First-principles data

BaCaZr2O6 (Amm2, #38) | SevenNet-l3i5 (machine-learned potential) | lowest zone-center optical phonon frequency (negative if imaginary): -93.75 1/cm
C2H8N2 (P2_1/c, #14), at a pressure of 4 GPa | HSE06+D3 | distance from C to its farthest first-shell neighbor: 1.092 Å | relative volume variation: -16.65 %
Pb2SnTi3O9 (P4/mmm, #123), at a pressure of 4 GPa | HSE06 | calculated energy gap: 2.28 eV
Fe4TiSi3 (P4/mmm, #123), +1% biaxial strain parallel to (001) | r2SCAN | atomic volume: 10.9 Å^3/atom
Cs2IrCl2Br4 (I4/mmm) | HSE06 | largest on-site spin moment: 0.716 μ_B
PbMo6C3Ge4 (R3m, #160) | r2SCAN | formation energy: 0.64 eV atom⁻¹
Ga5Al3Se7S (P3m1), at 1 GPa | HSE06+D3 | electron effective mass m*: 0.55 m_e
Nb2TiTa2C5 (R3m, #160) | r2SCAN | formation energy: -0.80 eV atom⁻¹
Nb2BiS6 (C2/m), -1.5% biaxial strain in the (001) plane | HSE06 | D(E) averaged from about 0.2 eV below to about 0.2 eV above E_F: 0.103 states/eV per atom
ZrCr2Ge2 (I4/mmm, #139), at a pressure of 7.5 GPa | CHGNet 0.3.0 (machine-learned potential) (remark: doubtful: it relaxed to a cell whose proportions differ from the given one's by over 8%) | atomic volume: 14.6 Å^3/atom
Mg4SSe2Te (C2, #5) | PBEsol (remark: doubtful) | hole conductivity effective mass (directional harmonic mean): 1.273 m_e
LuBiO4 (I4_1/a, #88) | BEEF-vdW | electron effective mass m*: 0.26 m_e
X2-Sc2SiO5, -0.75% biaxial strain parallel to (001) | HSE06 | calculated energy gap: 6.47 eV
La2CuN3 (Immm, #71) | LDA | total magnetic moment per atom: 0.04 Bohr magnetons per atom
ScTiCu (Cmmm, #65) | PET-OMat-S (machine-learned potential) | formation energy: -0.05 eV atom⁻¹
Lu2AlSi2 (Immm, #71) | LDA (remark: doubtful: it includes the strain energy of another functional's geometry) | formation energy: -0.74 eV atom⁻¹
Cs2CuIrBr6 (Fm-3m, #225), keeping the Cs2CuIrCl6 lattice | HSE06 | calculated min. direct gap: 1.364 eV
CSe2 (Cmce, #64) | rVV10 | formation energy: 0.66 eV atom⁻¹
BSe (R-3m, #166), at a pressure of 3 GPa | r2SCAN+D4 | calculated min. direct gap: 3.077 eV
PuIn2 (Fd-3m) | PBEsol | bulk elastic modulus: 64 GPa
LiHg2InS4 (Pmn2_1, #31) | r2SCAN | calculated min. direct gap: 1.269 eV
Mg5MnPt6 (Immm, #71) | v2-sregTM (remark: not the ground state) | total magnetic moment per atom: 0.37 Bohr magnetons per atom
AsF3 (Ama2, #40) | r2SCAN+D3(BJ) | atomic volume: 15.8 Å^3/atom
Cd4ZnHgSe5Te (Cm, #8), uniaxially strained by +3% along [001], zero transverse strain | PET-OMat-S (machine-learned potential) | energy relative to the unstrained structure: 5.197 meV/atom | tension-positive uniaxial stress: 1.819 GPa